BEEF-vdW (VASP, free layers: 3, k points: 12, layers: 6, spin orbit: False) predicts that O₂ on 1 ML Mo/W(110) (clean surface) has a dissociation barrier of O₂ of 0.00 eV, a dissociative ΔE_ads of O₂ of -7.91 eV and a work function prior to adsorption of O₂ of 4.68 eV.